Calculated properties

Within DFT-HSE06, Sc2Fe3Al(10-10) surface [P63/mmc] (t_film = 12.9 Å) (remark: doubtful: it includes the strain energy of another functional's geometry) is found to have a surface formation energy of 1.6 J/m².
Within DFT-r2SCAN, Cd on the In site in AuAg2In [I-4m2] (1 out of 8) is found to have a D(E) averaged from about 0.4 eV below to about 0.4 eV above EF of 0.300 states/eV per atom.